Calculated properties

Mn3RhN [Amm2] was studied in r²SCAN, where its shear modulus equals 88 GPa and its Young's modulus equals 217 GPa.
orthorhombic FeF<sub>3</sub> [Pmma, No. 51] was studied in HSE06, where its net moment equals 0.0 μB per atom.